Calculated properties

Within MS0, TaAu4 [I4/mmm] is found to have a near-Fermi-level density of states (DOS, window half-width ≈ 0.2 eV) of 0.419 states/eV per atom.
the (001) Ta2WC3 surface [I4/mmm] (6.6 Å slab) was studied in PBEsol, where its near-Fermi-level density of states (DOS, window half-width ≈ 0.2 eV) equals 0.447 states/eV per atom.
VPd3 [P6_3/mmc] was studied in LDA, where its near-Fermi-level density of states (DOS, window half-width ≈ 0.2 eV) equals 0.908 states/eV per atom, its spin polarisation near the Fermi level equals 57.13 % and its largest local magnetic moment (spin contribution) equals 1.039 μ_B.
PdGa3Sn [P2_1/m] was studied in LDA, where its near-Fermi-level density of states (DOS, window half-width ≈ 0.2 eV) equals 0.340 states/eV per atom.